* La8PSe4S3 in R-3m: r²SCAN+rVV10 L* 46, colour parameter a* 25, b* value -4, C* 26
* Sc4AuCBi in Cmcm: r2SCAN L* 73, colour parameter a* -5, b* value 3, C* 6
* Ca4RhIr in C2/c: r2SCAN L* 74, colour parameter a* 2, b* value 3, C* 4
* Co2Ni5Cu in Immm: r2SCAN L* 86, colour parameter a* 0.00, b* value 3, C* 3
* Ti3Nb2C4 in C2/m: r2SCAN L* 76, colour parameter a* 0.00, b* value 4, C* 4
* YZrPt6 in P4/mmm: r2SCAN L* 81, colour parameter a* 2, b* value -4, C* 4
* BaBr3 in P2_1/m: r²SCAN+rVV10 L* 68, colour parameter a* 0.00, b* value 3, C* 3
* CaTi2N3 in Immm: r2SCAN L* 58, colour parameter a* 2, b* value -2, C* 2
* Y4GaSnN in Cmcm: r2SCAN L* 71, colour parameter a* 5, b* value 5, C* 7
* TiVCu in P4/nmm: r2SCAN L* 80, colour parameter a* -1, b* value 2, C* 2
* NdCuSb2 in P4/nmm: r2SCAN L* 74, colour parameter a* 2, b* value 1, C* 2
* HfZnAl in P6_3/mmc: r2SCAN L* 74, colour parameter a* 1, b* value 4, C* 4